First-principles data

- MgNi5Zn4 intermetallic (space group P4/mmm, no. 123): r2SCAN meta-GGA Re(ε) at 633 nm -8.1, imaginary part of the relative permittivity at 633 nm 14